First-principles data

compound, symmetry, system, functional, remark, result, experiment
Ti2GaAl, Pmmm, "Ta substituting for Ti, under +1% of biaxial strain in the (001) plane ({100} on the underlying tetragonal axes), 25% Ta", SCAN, -, density of states N(E) averaged over approximately EF ± 0.4 eV 0.609 states/eV per atom, -
YLu3O6, R3, -, PBEsol, -, ε∞ (isotropic average) 4.148; long-wavelength index of refraction (isotropic average) 2.037; birefringence n∥ − n⊥ relative to the optic axis -0.107, -
Al2PAs, R3m, "Ge substituting for P (site 1 of 2), 1 in 8", PBEsol, "doubtful: the moment doesn't fit the electron count, so bands are partly filled on this k-mesh", total magnetic moment per cell 0.548 Bohr magnetons; largest on-site spin moment 0.109 Bohr magnetons, -
MoO3-II, P21/m, -, vdW-DF2, doubtful, hole eff. mass (directional harmonic avg.) 1.865 mₑ, -
orthorhombic perovskite SrSnO₃(001), Pnma, t_film = 8.7 Å, PBEsol+D3(BJ), doubtful: it includes the strain energy of another functional's geometry, surface energy 1.63 J/m^2, -
bcc Fe(111), -, t_film = 9.0 Å, PBE, -, density of states N(E) averaged over approximately EF ± 0.2 eV 1.162 states/eV per atom; spin polarization near the Fermi level 3.17 %; largest on-site spin moment 2.787 Bohr magnetons, -
tetragonal Sc₃InAlN₅(110), I4mm, t_film = 8.9 Å, PBEsol, -, calculated lowest direct band-gap energy E_dir 0.817 eV, -
rhombohedral GeSb₂Se₂Te₂, R3m, "Bi atom occupying a Sb lattice site (site 2 of 2), 1-in-8 replacement", rev-vdW-DF2, -, calculated ε(lowest unoccupied) − ε(highest occupied) 0.082 eV, -
monoclinic Zn₂As₃I, C2/c, -, PBE, -, minimum distance between any two atoms 2.456 angstrom, -
trigonal Ge₃C, P3m1, "neutral H interstitial, simulation box of 36 atoms", SCAN, -, density of states N(E) averaged over approximately EF ± 0.4 eV 0.188 states/eV per atom, -
MoN, -, "(11-20) film, about 9 Å thick, with W for the outermost Mo", r2SCAN, -, work function φ 4.69 eV, -
monoclinic Ge₅STe₄(010), Cm, t_film = 8.2 Å, LDA, doubtful, calculated lowest direct band-gap energy E_dir 0.720 eV, -
Co3Al2Fe, P-3m1, -, LDA, -, density of states N(E) averaged over approximately EF ± 0.4 eV 0.485 states/eV per atom; spin polarization near the Fermi level 5.31 %; largest on-site spin moment 2.847 Bohr magnetons, -
tetragonal YCuAs₂, P4/nmm, "Sn atom occupying an As lattice site (8-fold site), 1-in-16 replacement", MS2, -, density of states N(E) averaged over approximately EF ± 0.4 eV 0.209 states/eV per atom, -
monoclinic In₂Ga₃As₅, Cm, "Cd atom occupying an In lattice site (site 1 of 2), 1-in-6 replacement", vdW-DF-C09, -, calculated ε(lowest unoccupied) − ε(highest occupied) 0.000 eV, -
WMoN, R3m, -, MACE-MPA-0 (machine-learned potential), -, formation energy from the elements -0.15 eV per atom, -
tetragonal CoAl₄, I4/m, -, optB88-vdW, doubtful: it includes the strain energy of another functional's geometry, formation energy from the elements -0.16 eV per atom, CoAl4 (γ): formation enthalpy = -0.334 eV/atom
orthorhombic Hf₂SiGeO₈, Fmm2, -, PBEsol, -, V/N 24.6 Å³/atom, -
MgO, F-43m, -, PET-MAD-S 1.6 (machine-learned potential), -, bulk modulus 122 GPa, "MgO (periclase, Fm-3m): bulk modulus = 162 GPa (298 K)"
orthorhombic MnS, Cmc2₁, -, PBE, -, a-axis lattice constant 3.902 angstrom; b-axis length 6.628 angstrom; c-axis length 6.401 angstrom, -
orthorhombic TaMoCo₃Ni₃, Amm2, "neutral Co-on-Mo antisite, simulation box of 32 atoms", PBEsol, -, average outward displacement of the defect's nearest neighbors -0.019 angstrom; largest host-atom relaxation distance 0.028 angstrom, -
Heusler ZrCo2Sn, Fm-3m, "(110) surface, 4.4 Å film", PBEsol, -, work function φ 3.75 eV, -
CrIrCoPb, F-43m, -, PET-OMat-S (machine-learned potential), -, G_VRH 48.52 GPa; aggregate Young's modulus Y (VRH) 131.2 GPa; second-order elastic constant C11 182.9 GPa; second-order elastic constant C12 130.9 GPa; second-order elastic constant C44 73.54 GPa; VRH Poisson's ratio 0.352, -
trigonal YOF(0001), -, t_film = 12.5 Å, PBEsol, -, average nearest-neighbor distance 2.288 angstrom; film thickness measured between the outermost atomic centers 10.81 angstrom; minimum distance between any two atoms 2.248 angstrom, -
tetragonal SnCuO₂, P4mm, "Cd atom occupying a Cu lattice site, 1-in-8 replacement", PBE+rVV10L, doubtful, density of states N(E) averaged over approximately EF ± 0.4 eV 0.351 states/eV per atom, -
rh-In₂O₃(0001), -, t_film = 7.3 Å, HSE06, -, calculated E_gap 3.08 eV, "bulk In2O3 (corundum (α), R-3c): optical gap = 3.7 eV"
trigonal InAlAs₂(112̄0), P3m1, t_film = 8.3 Å, r2SCAN, -, conduction band minimum below the vacuum level 3.73 eV, -
trigonal HfW₅N₆(101̄0), P3̄1m, t_film = 13.0 Å, PBE, -, work function φ 4.21 eV, -
BiSb₃Te₆, -, "Ti atom occupying a Sb lattice site (site 1 of 3) in a sheet, 1-in-6 replacement", PBEsol, doubtful, work function φ 4.43 eV, -
Nb, Im-3m, "(111) surface, 17.9 Å film", PET-MAD-S 1.6 (machine-learned potential), -, surface energy 2.57 J/m^2, "Nb (Im-3m): mean surface energy = 2.1 J/m² (high temperature, printed temperature unit doubtful)"
MgCdCl₄, -, "neutral vacant Mg site in a sheet, simulation box of 24 atoms", PBEsol, -, total magnetic moment per cell 2 Bohr magnetons; largest on-site spin moment 0.190 Bohr magnetons, -
hexagonal α-Al₂S₃, -, "As atom occupying a S lattice site (site 2 of 3), 1-in-18 replacement", MACE-MPA-0 (machine-learned potential), -, substitution energy E_sub 2.27 eV, -